DFT results

- Y3SbP (Pnma): r²SCAN+rVV10 mean Bader basin volume (Y) 18.7 Å³, mean Bader basin volume (Sb) 42.3 Å³, mean Bader basin volume (P) 30.7 Å³
- Mn$_3$Ir$_4$Ga (Pmmm, orthorhombic): r2SCAN shear modulus 112 GPa, Young's modulus 289 GPa, Poisson ratio 0.29, density 15 g/cm³, hydrostatic bulk modulus 234 GPa, universal anisotropy index 0.45
- ordered In$_{0.2}$Ga$_{0.4}$Al$_{0.4}$ (P4/mbm, tetragonal): r2SCAN interband ε2 (3 eV) 5.6, interband ε2 (5 eV) 1.0
- Mg$_2$Cr$_2$O$_7$ (C2/m, monoclinic): r²SCAN+U bulk modulus 126 GPa
- (NH$_4$)$_2$VOF$_4$ (Pna2$_1$, orthorhombic): r²SCAN+U+rVV10 nearest neighbours (N–H) 1.02 Å, nearest neighbours (V–O) 1.62 Å, nearest neighbours (H–F) 1.71 Å, nearest neighbours (V–F) 1.90 Å
- In2Sn3Br8 (C2/m): r²SCAN+rVV10 nearest neighbours (Sn–Br) 2.80 Å, nearest neighbours (In–Br) 3.08 Å
- Zr3NbCo8 (R3m): r2SCAN states at the Fermi level per eV per atom of its element (Zr 4d) 0.71, states at the Fermi level per eV per atom of its element (Nb 4d) 1.75, states at the Fermi level per eV per atom of its element (Co 3d) 0.55
- Ba$_2$Zn$_4$Al$_3$Sn (P$\bar{4}$m2, tetragonal): r2SCAN states at the Fermi level 0.40 per eV per atom
- Mn$_3$O$_4$F$_2$ (P1, triclinic): r²SCAN+U electron density of states mass 1.7 m_e, effective density of conduction states at 300 K 5.4e+19 per cm³, distance to the next conduction band of its spin 0.35 eV, distance to the conduction bottom of the other spin 1.32 eV, hole mass 4.1 m_e, hole density of states mass 4.9 m_e
- ScZr$_2$Ag$_6$ (R$\bar{3}$m, rhombohedral): r2SCAN nearest neighbours (Ag–Ag) 2.72 Å, nearest neighbours (Zr–Zr) 2.80 Å, nearest neighbours (Sc–Zr) 2.96 Å
- Pd$_4$AgAu$_3$ (P2/m, monoclinic): r2SCAN bulk modulus 161 GPa
- Ga$_8$As$_7$N (F$\bar{4}$3m, cubic): r2SCAN mean Bader charge (Ga) 0.86 e, mean Bader charge (As) -0.77 e, mean Bader charge (N) -1.44 e